Simulation summary

r²SCAN gives Cs4PtCN2 (space group C2/m) a calculated density of 4.45 g/cc, a decomposition energy (negative if stable) of 27 meV/atom and an E_coh of 3.57 eV per atom.

PBE predicts that Heusler Au₂InZr has a calculated density of 12.56 g/cc, a decomposition energy (negative if stable) of 19 meV/atom, an E_coh of 4.12 eV per atom and a N(EF) of 0.34 per eV per atom.

r²SCAN gives IrPTi (space group P6₃mc, #186) a calculated density of 10.20 g/cc, a decomposition energy (negative if stable) of 212 meV/atom, an E_coh of 5.99 eV per atom and a N(EF) of 0.21 per eV per atom.

r2SCAN+rVV10 gives Br₂V (space group P3̄m1, #164) a calculated density of 4.64 g/cc and an E_coh of 3.91 eV per atom. Measurements on Br2V (P-3m1) find a density of 4.58 g/cm³ (298 K) and a cohesive energy of 3.81 eV per atom (heats of formation).